formula; symmetry; case; method; remark; result
amorphous In-Ga-Zn oxide (In:Ga:Zn = 1:2:1); -; "In atom (bonded to 4 O; to 5 O without the defect; 2.09 Å from the defect) at an O vacancy (charge +2; the missing O was bonded to 1 In, 1 Ga and 1 Zn; nearest metals In at 2.1 Å, Zn at 2.3 Å, Ga at 2.6 Å, Ga at 3.7 Å and Ga at 3.9 Å)"; HSE06 on r2SCAN geometries; "such values missed their lab check, which had only other elements; a learned potential made the glass; the sign means little, as η is near 1"; ¹¹⁵In NQCC (C_Q) -363 MHz
amorphous InZnO_x (In/Zn = 5/1); -; In atom (bonded to 5 O at 2.04 to 2.41 Å), quenched, defect-free, sample ID 7; r2SCAN with semicore states; "such values missed their lab check, which had only other elements; a learned potential made the glass"; ¹¹⁵In NQCC (C_Q) 171 MHz
reaction Al(CH3CH(CH2)CH3)(EtCp)* → Al(EtCp)* + CH3CH(CH2)CH3* on Al-terminated NiAl(100); -; -; harmonic transition-state theory on RPBE//rev-vdW-DF2; an adsorbate's ring lies on the surface, and has nearly left its metal; "log10(k_f/s⁻¹) at 200 °C 3.2; log10(k_f/s⁻¹) at 300 °C 4.8; log10(k_f/s⁻¹) at 400 °C 5.9; log10(k_rev/s⁻¹) at 300 °C, per site at unit coverages 3.2"
freestanding (001)-oriented monoclinic Hf0.5Zr0.5O2 (P21/c) thin film with a thickness of 6 cation layers; -; Hf/Zr alternating planes, 2×1 cell, bare surfaces, 2 Lu_Hf and 1 V_O per 53 Å² cell, dopants in the subsurface cation layer of the face whose vacuum level was lower before doping; one-shot HSE06 on r2SCAN+rVV10 orbitals and geometries; "not checked against measurements; the k-mesh can miss a band edge; 4f levels left out"; "ionisation energy at the face with the higher vacuum level before doping 8.89 eV; ionization energy of the face with the lower pre-doping vacuum level 9.02 eV; χ at the face whose vacuum level was higher before doping 3.75 eV; EA, face with the lower undoped vacuum level 3.88 eV; calculated bandgap energy (counting any surface states) 5.14 eV"
interstitial O near the Si2N2O/Si(001) interface; -; bonded to 2 Si (charge 0) or 2 Si (charge -2), 1.8 Å into Si from interface 2; DFT-r2SCAN; "one site in one model; one charge is only metastable; the same calculation in HSE06 missed its lab check"; "thermodynamic transition level ε(0/-1) relative to the Si valence band maximum 3.23 eV; thermodynamic transition level ε(0/-2) relative to the Si valence band maximum 1.85 eV"
the reaction SiHCl3* → SiHCl2* + Cl* on Ni/Si-terminated NiSi(111) precovered with 7.8 Ni per nm²; -; 1.16 nm² cell; harmonic transition-state theory on optB88-vdW//rev-vdW-DF2; "the same calculation in rev-vdW-DF2 missed its lab check on clean surfaces' barriers; only an estimate, as no saddle converged"; log10 of the fraction of gas-phase collisions with the surface that lead to reaction at 300 °C 0.0
Cu at the coincidence interface of Ir(111) with TiN(001); -; one solute atom per 1.02 nm², matched at 16:11 surface cells, rotated by 4.3°, TiN strained by 3.6% and 0.3%; RPBE; "the same calculation in r2SCAN missed its lab check; an idealized interface, with no sites tried inside the TiN"; solute-induced change in the work of separation per solute atom in the Rice-Wang model, solute on the TiN side after fracture (negative = embrittling) 1.78 eV
4H-SiC; P63mc; Be on Si's site, 4H polytype, charge -1, Cs symmetry, local vibrational mode: the highest of 3, in a phonon gap; HSE06 at r2SCAN's lattice; its lab check passed, but had no case like this; mode frequency (harmonic) 728 1/cm
(101) face of α-cristobalite (SiO2) bearing 4.9 single silanols (≡Si–OH) per square nanometre; -; reaction O-H* + Nb(OEt)5 → O-Nb(OEt)4* + EtOH (first ligand exchange), A_cell = 1.63 nm²; HSE06-D3(BJ)//r2SCAN+rVV10; r2SCAN+rVV10 missed its lab check on barriers; "barrier height ΔE‡ referenced to the adsorbed reactant state 0.03 eV; E_TS relative to the separated reactants -1.52 eV; back-reaction barrier from the surface-bound products 0.43 eV; overall energy barrier including desorption (largest rise from any state to a subsequent one) 0.88 eV"
interstitial oxygen just below the tungsten (110) surface; -; oxygen overlayer of 10.5 atoms/nm² (6 per cell), most loosely bound atom at its most stable interstitial site 2.15–4.3 Å deep, others left adsorbed; rev-vdW-DF2; this method missed its lab check on pure metals; ΔE relative to on-surface O 4.50 eV
the aqueous cleavage of the Hf-O bond of Hf(OH)3-OSi(OH)3 (a cluster model of a silicate of Hf) by HF2⁻; -; 3 further explicit waters, etchant at 1 mol/L, a path on which the metal first binds the new group; LC-ωPBE-D3(BJ)/SMD//B3LYP-D4; "this method missed its lab check; includes the metal's uptake of water; the metal may hold too few waters; forms with a further bridge, which can be much lower, were left out"; ΔG(separated reactants → transition state 2) for forming the Hf–F bond at 25 °C -51.6 kJ mol⁻¹
rhombohedral perovskite LaAlO3; -; Sc at the Al position, lowest-energy configuration for each charge state; HSEsol; not checked against measurements; (1+/0) thermodynamic transition level above the valence band edge 0.07 eV